Calculated properties

| formula | space group | functional | remark | average volume per atom [Å³ per atom] |
|---|---|---|---|---|
| MnRuZn4 | Immm | HSE06 | not the ground state | 14.2 |
| PbSr4O5 | C2/m | r²SCAN | - | 17.3 |